Computed values

* Cu (space group Fm-3m), Co-B pair (Co on Cu's site and interstitial B), 108-site supercell, 1.83 Å apart, sharing 4 host neighbours, B beside 5 Cu: r2SCAN minimum B-Cu distance 1.95 Å